First-principles data

When As on Ti's site at the top of the slip by 1/3[-12-10] on (10-10) in Ti (P63/mmc) is calculated with r²SCAN (remark: this method probably overstates the magnetism), the magnetic moment of As (on the site nearest the fault plane) is 0.03 μB and the magnetic moment of As (far from the fault) is 0.00 μB.